First-principles data

* TaNbW2O8 (Cmm2), (010) surface, 10.5 Å film: DFT (PBEsol) surface energy per unit area 1.5 J m⁻²
* TiNbN2 (I41/amd), (001) surface, 8.7 Å film: DFT-LDA (remark: doubtful: it includes the strain energy of another functional's geometry) surface energy per unit area 1.9 J m⁻²
* beta-silicon nitride(0001) surface (No. 176), 7.3 Å film: r2SCAN meta-GGA (remark: doubtful: it includes the strain energy of another functional's geometry) surface energy per unit area 3.0 J m⁻²; vs expt.: Si3N4 (phase not stated): mean surface energy = 1.8 J/m² (powder, clean, not oxidised)
* AlNO4(100) surface (No. 82), 6.9 Å film: r2SCAN+rVV10 (remark: doubtful: it includes the strain energy of another functional's geometry) surface energy per unit area -0.2 J m⁻²
* CoMnAs2(100) surface (No. 31), 6.9 Å film: DFT-LDA (remark: doubtful: it includes the strain energy of another functional's geometry) surface energy per unit area 1.8 J m⁻²
* Mg2CdZnO4 (Amm2), (010) surface, 16.0 Å film: DFT (PBE) surface energy per unit area 0.9 J m⁻²
* thallium gallium telluride(100) surface (No. 140), 8.4 Å film: DFT-LDA (remark: doubtful: it includes the strain energy of another functional's geometry) surface energy per unit area 0.3 J m⁻²
* PdNi(001) surface (No. 59), 21.6 Å film: SevenNet-0 (machine-learned potential) surface energy per unit area 1.4 J m⁻²
* ThCr2Si2-type LaNi2As2(101) surface, 3.8 Å film: DFT (PBEsol) surface energy per unit area 1.1 J m⁻²
* hcp Ir (P63/mmc), (10-10) surface, 11.8 Å film: r2SCAN meta-GGA surface energy per unit area 2.5 J m⁻²
* MgPtO2 (R-3m), (11-20) surface, 7.4 Å film: DFT (PBE) surface energy per unit area 0.8 J m⁻²
* fluorite-type cobalt disilicide(111) surface, 15.3 Å film: revPBE (remark: doubtful: it includes the strain energy of another functional's geometry) surface energy per unit area 1.3 J m⁻²
* vacancy-ordered double perovskite cesium hexachlorostannate(111) surface, 11.9 Å film: DFT (PBEsol) surface energy per unit area 0.1 J m⁻²
* nickel oxide(001) surface (No. 225), 8.4 Å film: DFT (PBE) (remark: not the ground state) surface energy per unit area 0.6 J m⁻²
* WMo3(0001) surface (No. 166), 4.5 Å film: EAM (force field) surface energy per unit area 2.9 J m⁻²
* WMoGe2Si2(100) surface (No. 65), 9.3 Å film: PET-OMAD-S (machine-learned potential) surface energy per unit area 1.9 J m⁻²
* In2GaPAs2(11-20) surface (No. 156), 6.2 Å film: DFT-LDA (remark: doubtful: it includes the strain energy of another functional's geometry) surface energy per unit area 0.7 J m⁻²
* Mg3ZnO4 (R-3m), (11-20) surface, 4.5 Å film: PBE+D3(BJ) (remark: doubtful: it includes the strain energy of another functional's geometry) surface energy per unit area 2.7 J m⁻²
* MgCd2Zn3O6 (C2), (100) surface, 10.1 Å film: MACE-MPA-0 (machine-learned potential) surface energy per unit area 0.8 J m⁻²
* gamma′-Ni3Al (Pm-3m), (111) surface, 4.1 Å film: DFT (PBEsol) surface energy per unit area 2.2 J m⁻²
* orthorhombic TiNiSi(100) surface, 12.3 Å film: PET-OMat-S (machine-learned potential) surface energy per unit area 2.5 J m⁻²
* OsSe2 (Pa-3), (001) surface, 8.9 Å film: PET-OMat-S (machine-learned potential) surface energy per unit area 1.1 J m⁻²
* silver(110) surface (No. 225), 17.6 Å film: EAM (force field) surface energy per unit area 1.0 J m⁻²; vs expt.: Ag (Fm-3m): mean surface energy = 1.14 J/m² (crystal-vapour)
* TiV3O8(010) surface (No. 71), 9.7 Å film: DFT (PBE) surface energy per unit area 0.4 J m⁻²